First-principles data

formula, system, theory, kinetic energy of the SiH₃ centre-of-mass motion normal to the surface after 12.41 fs [eV], kinetic energy of the SiH₃ centre-of-mass motion normal to the surface after 24.79 fs [eV], kinetic energy of the SiH₃ centre-of-mass motion normal to the surface after 40.15 fs [eV], kinetic energy of the SiH₃ centre-of-mass motion normal to the surface after 59.95 fs [eV], kinetic energy of the SiH₃ centre-of-mass motion normal to the surface after 88.55 fs [eV]
"Si(111), with one H on each top Si atom, then modified (added H: 6.9 per nm²)", "recoil ejection of SiH3 from the surface, kick along the outward normal to the group SiH3 as a whole, which has 1 Si-Si bond to the surface and whose Si lies 0.68 Å below the highest atom, 1.15 nm² cell at 0 K, one trajectory after a recoil of 3.853 eV", r2SCAN molecular dynamics, 3.04, 2.06, 1.21, 0.65, 0.36